Computed values

| Crystal | Symmetry | Functional | Remark | Result |
|---|---|---|---|---|
| Cu1 Na2 Se4 Ta1 | I222 | r²SCAN | - | computed Eg 1.91 eV |
| Ni1 O4 P1 Rb1 | Pna2₁ | a study of an altermagnet's splitting in HSE06 (with r2SCAN+U's k-mesh correction) | from a coarse k-mesh | mean AM spin splitting at the HSE06 level 0.015 eV |
| Ag2 Hg1 Si1 Te4 | Pmn2₁ | HSE06 | - | computed Eg 0.79 eV |
| Ac1 Br2 H1 | P6₃/mmc | HSE06 | - | computed minimum direct band gap 5.31 eV |
| F8 Fe1 V1 | P2₁ | r2SCAN+U | - | net magnetic moment μ 0.00 μB/atom |
| As1 F8 Mn1 | C2/m | r2SCAN+U | - | maximum magnetic moment on an individual atom 3.16 Bohr magnetons; net magnetization 0.00 T; magnetic energy difference ΔE = E_other − EFM (lowest-energy other order) -1.3 meV per magnetic atom |
| Cr1 F2 | I4₁/a | r2SCAN+U+rVV10 | - | net magnetic moment μ 0.00 μB/atom |
| Lu1 Na1 Te2 | P3̄m1 | HSE06 | - | computed minimum direct band gap 2.85 eV |
| Na4 O4 Ti1 | P1̄ | PBE | - | D_calc 2.66 g/cc; E_hull (compound itself excluded from the hull) 100 meV per atom; energy of cohesion 4.48 eV/atom |
| Ac1 O6 Rb1 V2 | P4/mmm | r2SCAN+U | - | net magnetic moment μ 0.00 μB/atom |
| Co4 Ni1 Sc2 Zn3 | R3̄m | r²SCAN | - | maximum magnetic moment on an individual atom 1.39 Bohr magnetons; net magnetization 0.00 T; absolute DOS spin polarization at EF 0.0 %; magnetic energy difference ΔE = E_other − EFM (lowest-energy other order) -64 meV per magnetic atom |
| CsKPa2Si4O14 | Amm2 | r²SCAN | - | average volume per atom 17.1 Å3/atom |
| Cu1 Ni2 Zn1 | P4/mmm | r²SCAN | - | net magnetic moment μ 0.00 μB/atom |
| Mn1 O3 Tc1 | R3c | r2SCAN+U+rVV10 | - | maximum magnetic moment on an individual atom 4.09 Bohr magnetons; net magnetization 0.00 T; magnetic energy difference ΔE = E_other − EFM (lowest-energy other order) -173 meV per magnetic atom |
| Co1 N1 Na2 | P4/mmm | r2SCAN linear response, Monte Carlo | - | linear-response Néel temperature TN 542 K |
| Ba1 S2 Zn1 | P3₁21 | DD-RSH-CAM with spin-orbit coupling | - | computed Eg 4.82 eV |
| Mn5H2F8 | Pmn21 | a test of r2SCAN+U's magnetic order (no splitting calculated) | - | mean AM spin splitting at the HSE06 level 0.000 eV |
| Ga1 Lu3 Pd3 Tl2 | Amm2 | r²SCAN | - | ratio of the DOS at EF to the average DOS on the fuller side 1.31; fuller-side mean DOS ⟨N(E)⟩ 0.48 per eV per atom |
| ordered Fe₂Ga₀.₇₅Al₀.₂₅ | Imm2 | r²SCAN | - | ΔEf -0.11 eV/atom |
| Co4 K1 La1 P4 | P4/mmm | PBEsol | - | ΔEf -0.84 eV/atom |
| Fr2HgGeTe4 | I-42m | r2SCAN+rVV10 | - | D_calc 6.48 g/cc |
| Ca1 Li3 N3 Si1 | C2/m | HSE06 | - | computed Eg 4.37 eV |
| CoRuO3 | R-3 | r2SCAN+U | - | D_calc 6.63 g/cc; E_hull (compound itself excluded from the hull) 50 meV per atom; Fermi-level density of states 0.29 per eV per atom |
| Ag3Cr2F12 | P-31m | r2SCAN+U | - | maximum magnetic moment on an individual atom 2.22 Bohr magnetons; net magnetization 0.10 T; magnetic energy difference ΔE = E_other − EFM (lowest-energy other order) 152 meV per magnetic atom |
| Cu2 Se4 Sn1 Tl2 | Fmm2 | HSE06 | - | computed Eg 0.94 eV |
| N2 S1 Ti2 | P3̄m1 | r²SCAN | - | ΔEf -1.59 eV/atom |
| V5B2Sb | I4/mcm | r²SCAN | - | average volume per atom 12.3 Å3/atom |
| Ag2 Ge1 S3 | Cmc2₁ | DD-r2SCANH with spin-orbit coupling | - | DD-r²SCANH Eg(min. direct) − Eg(fundamental) 0.16 eV |
| Ba8 O24 Pd1 Te5 | C2/m | r²SCAN | the magnetic order is undecided | maximum magnetic moment on an individual atom 1.22 Bohr magnetons; net magnetization 0.02 T; absolute DOS spin polarization at EF 96 % |
| MnV2O5 | Cmcm | r²SCAN | - | computed Eg 1.48 eV |
| Li6AsSeI | P63mc | r²SCAN | - | D_calc 2.91 g/cc; E_hull (compound itself excluded from the hull) 44 meV per atom; energy of cohesion 2.90 eV/atom |
| spinel Lu₂MgS₄ | - | PBE | - | B0 65 GPa |